Simulation summary

r2SCAN+rVV10 predicts that YInBi$_2$ (P4/mmm) has a unscreened plasma energy of free electrons of 7.31 eV, a least unscreened plasma energy over polarisations of 7.10 eV, a lowest plasmon of 13.64 eV, a plasmonic quality −ε1/ε2 at 633 nm of 0.74, a sunlight absorbed by an opaque piece of 26 % and a daylight through a 10 nm film of 25 %. r²SCAN predicts that Ca$_5$Au$_4$Ge (P4/mmm) has a unscreened plasma energy of free electrons of 5.66 eV, a least unscreened plasma energy over polarisations of 3.93 eV, a lowest plasmon of 11.02 eV, a plasmonic quality −ε1/ε2 at 633 nm of 2.0, a sunlight absorbed by an opaque piece of 29 % and a daylight through a 10 nm film of 59 %. r²SCAN gives Sc$_2$Cu (Cmcm) a unscreened plasma energy of free electrons of 3.38 eV, a least unscreened plasma energy over polarisations of 2.65 eV, a lowest plasmon of 13.13 eV, a plasmonic quality −ε1/ε2 at 633 nm of 0.16, a sunlight absorbed by an opaque piece of 43 % and a daylight through a 10 nm film of 34 %. r²SCAN predicts that Ca$_3$Rh$_2$Ge$_7$ (Cmmm) has a unscreened plasma energy of free electrons of 4.39 eV, a least unscreened plasma energy over polarisations of 2.49 eV, a lowest plasmon of 15.54 eV, a plasmonic quality −ε1/ε2 at 633 nm of 0.42, a sunlight absorbed by an opaque piece of 38 % and a daylight through a 10 nm film of 31 %. r²SCAN predicts that BaCa2Ga2 (I4/mmm) has a unscreened plasma energy of free electrons of 2.65 eV, a least unscreened plasma energy over polarisations of 2.25 eV, a lowest plasmon of 9.96 eV, a plasmonic quality −ε1/ε2 at 633 nm of 0.43, a sunlight absorbed by an opaque piece of 47 % and a daylight through a 10 nm film of 43 %. r²SCAN predicts that Pr$_2$Pd$_2$Cd (P4/mbm) has a unscreened plasma energy of free electrons of 3.62 eV, a lowest plasmon of 10.61 eV, a plasmonic quality −ε1/ε2 at 633 nm of 0.19, a sunlight absorbed by an opaque piece of 41 %, a daylight through a 10 nm film of 31 % and a width of hyperbolic range of 0.00 eV. r²SCAN predicts that V$_4$W (R$\bar{3}$m) has a unscreened plasma energy of free electrons of 5.47 eV, a least unscreened plasma energy over polarisations of 4.98 eV, a lowest plasmon of 10.77 eV, a sunlight absorbed by an opaque piece of 36 %, a daylight through a 10 nm film of 19 % and a width of hyperbolic range of 0.00 eV. r²SCAN gives MgPd6Bi (P4/mmm) a unscreened plasma energy of free electrons of 4.01 eV, a least unscreened plasma energy over polarisations of 3.85 eV, a plasmonic quality −ε1/ε2 at 633 nm of 0.21, a sunlight absorbed by an opaque piece of 38 %, a daylight through a 10 nm film of 18 % and a width of hyperbolic range of 0.00 eV. r²SCAN predicts that Sc$_3$HfZn$_2$ (P4/mmm) has a unscreened plasma energy of free electrons of 3.38 eV, a least unscreened plasma energy over polarisations of 2.16 eV, a lowest plasmon of 14.19 eV, a plasmonic quality −ε1/ε2 at 633 nm of 0.02, a sunlight absorbed by an opaque piece of 45 % and a daylight through a 10 nm film of 32 %. r²SCAN gives Sc4PdCuGa2 (R-3m) a unscreened plasma energy of free electrons of 3.56 eV, a least unscreened plasma energy over polarisations of 3.46 eV, a lowest plasmon of 13.75 eV, a sunlight absorbed by an opaque piece of 49 %, a daylight through a 10 nm film of 36 % and a width of hyperbolic range of 0.00 eV. r²SCAN gives La$_3$ScIn$_4$ (P4/mmm) a unscreened plasma energy of free electrons of 2.92 eV, a least unscreened plasma energy over polarisations of 1.99 eV, a lowest plasmon of 11.78 eV, a plasmonic quality −ε1/ε2 at 633 nm of 0.11, a sunlight absorbed by an opaque piece of 40 % and a daylight through a 10 nm film of 22 %. r²SCAN predicts that Sc$_8$As$_3$PSe$_4$ (R$\bar{3}$m) has a unscreened plasma energy of free electrons of 4.27 eV, a least unscreened plasma energy over polarisations of 3.71 eV, a lowest plasmon of 1.43 eV, a width of clear window above plasmon of 0.00 eV, a sunlight absorbed by an opaque piece of 60 % and a daylight through a 10 nm film of 53 %. r²SCAN predicts that MgTiRh$_2$ (Fm$\bar{3}$m) has a unscreened plasma energy of free electrons of 2.33 eV, a lowest plasmon of 16.26 eV, a sunlight absorbed by an opaque piece of 42 %, a daylight through a 10 nm film of 26 % and a mean interband ε2 from 800 to 2500 nm of 55. r²SCAN gives Sr5Mg4Ga (P4/mmm) a unscreened plasma energy of free electrons of 3.90 eV, a least unscreened plasma energy over polarisations of 3.34 eV, a lowest plasmon of 9.61 eV, a plasmonic quality −ε1/ε2 at 633 nm of 0.38, a sunlight absorbed by an opaque piece of 34 % and a daylight through a 10 nm film of 37 %. r²SCAN gives MgCu8 (I4/mmm) a unscreened plasma energy of free electrons of 7.91 eV, a least unscreened plasma energy over polarisations of 7.67 eV, a lowest plasmon of 10.12 eV, a plasmonic quality −ε1/ε2 at 633 nm of 2.5, a sunlight absorbed by an opaque piece of 18 % and a daylight through a 10 nm film of 46 %. r²SCAN predicts that CaCuAgGa$_2$ (I$\bar{4}$m2) has a unscreened plasma energy of free electrons of 6.64 eV, a least unscreened plasma energy over polarisations of 6.36 eV, a lowest plasmon of 12.38 eV, a plasmonic quality −ε1/ε2 at 633 nm of 1.2, a sunlight absorbed by an opaque piece of 28 % and a daylight through a 10 nm film of 39 %.